DFT results

We ran SevenNet-l3i5 (machine-learned potential) on Ti$_3$In$_3$Al$_2$ in P$\bar{6}$2m, hexagonal and found that its bulk modulus is 85 GPa.